{"compound": "Rh(CH2CHCH2)(CO)2/HCOOH thermal ALD process for Rh on Rh(211)", "system": "doses: 10 Pa for 2 s then 100 Pa for 10 s, with 5 s purges", "method": "a mean-field microkinetic model on RPBE//rev-vdW-DF2 (worse than guessing on published processes)", "remark": "this model missed its lab check; every site acts as a step edge in the model; the precursor already loosens a ligand as it lands; the model has no sink for the precursor's carbon, so any that stays limits growth; no growth of Rh, with solid C favoured; that may be false, as this functional puts deposition too far uphill", "net Rh growth per cycle at 300 °C [atoms/nm²]": 0.018}